[SevenNet-l3i5 (machine-learned potential)] TaSbSe5 (space group Cmcm): mean atomic volume = 44.2 Å3/atom
[r2SCAN meta-GGA] Ga2AlBN4 (space group P3m1), at 4 GPa: calculated minimum direct band gap = 3.613 eV
[r2SCAN meta-GGA] AlNbO4 (space group I-4m2): hole eff. mass (directional harmonic avg.) = 2.848 m_e
[DFT (PBEsol)] Al1 As2 Ga3 N2 (space group Cmm2, no. 35), -1% equibiaxial strain in (001): a = 7.042 Å, unit-cell parameter b = 7.117 Å, c-axis length = 5.136 Å, ρ = 5.342 g/cc, mean distance to the closest neighbouring atom = 2.094 Å, shortest N–X distance (X in the first shell) = 1.950 Å
[DFT-LDA] Ge2 N2 O1 (space group Cmc2₁, no. 36): calculated minimum direct band gap = 2.897 eV
[r2SCAN meta-GGA] As1 Bi1 Sr3 (space group Pm3̄m, no. 221), P = 3 GPa: mean atomic volume = 36.9 Å3/atom
[DFT (PBE)] Ge3 Pb1 S2 Se2 (space group Imm2, no. 44): ΔE_f = -0.27 eV atom⁻¹
[DFT-LDA] Ag4 Al1 Ga1 La2 (space group R3̄m, no. 166): mean atomic volume = 20.6 Å3/atom
[PET-OMat-S (machine-learned potential)] Ni1 Si1 V1 (space group F4̄3m, no. 216), in the TaNiSi lattice (remark: without LO-TO splitting): top zone-centre optical mode = 279 cm-1
[DFT (PBE)] O2 Ti1, freestanding sheet (remark: doubtful): E_vac − E_CBM = 4.35 eV
[DFT-LDA] Hf1 O6 Pb2 Ti1 (space group R3m, no. 160): ΔE_f = -2.72 eV atom⁻¹
[DFT-LDA] GeO2 (space group Cc), -0.75% biaxial strain in the (001) plane: CBM effective mass = 0.51 m_e
[r2SCAN+D3(BJ)] As1 I3 (space group R3̄, no. 148) (remark: doubtful): hole eff. mass (directional harmonic avg.) = 1.335 m_e
[DFT (PBEsol)] Li2NbBiO6 (space group R-3), +3% uniaxial strain along [0001]: mean atomic volume = 11.3 Å3/atom
[r2SCAN meta-GGA] ordered GaP₀.₇₅Sb₀.₂₅ (space group Amm2, no. 38): calculated band gap E_g = 0.43 eV
[GW (G₀W₀@PBEsol)] Ga1 N1, ε_[11̄00] = -1.2%, uniaxial: calculated minimum direct band gap = 3.135 eV [expt.: unstrained Ga1 N1 (wurtzite, P63mc): band gap = 3.4 eV (at Γ)]